crystal, symmetry, method, r2SCAN gap with the coupling [eV]
Ni3Cs2S4, "Fmmm, no. 69", r2SCAN + spin-orbit coupling, 1.14
SnY2Se4, "Fd-3m, no. 227", r2SCAN + spin-orbit coupling, 1.36
potassium pyrosulfate, "C2/c, no. 15", r2SCAN + spin-orbit coupling, 6.28
SnAg2GeSe4, "Pmn21, no. 31", r2SCAN + spin-orbit coupling, 1.11
Cs2SeBr2F4, "I4/mmm, no. 139", r2SCAN + spin-orbit coupling, 1.82
ZrK2I4Cl2, "C2/m, no. 12", r2SCAN + spin-orbit coupling, 1.96
Tl2Ca(CO3)2, R-3m, r2SCAN + spin-orbit coupling, 3.80
BiAgSr2S4, "P2/m, no. 10", r2SCAN + spin-orbit coupling, 0.79